DFT results

[r2SCAN meta-GGA] PtAg6Au5 (space group Immm): N_5d(EF) of Pt in states/(eV·Pt atom) = 0.27, N_4d(EF) of Ag in states/(eV·Ag atom) = 0.043, N_5d(EF) of Au in states/(eV·Au atom) = 0.054
[r2SCAN meta-GGA] Ca2Pd3Ga4 (space group Fmmm): N_3d(EF) of Ca in states/(eV·Ca atom) = 0.27, N_4d(EF) of Pd in states/(eV·Pd atom) = 0.20, N_4s(EF) of Ga in states/(eV·Ga atom) = 0.074, N_4p(EF) of Ga in states/(eV·Ga atom) = 0.46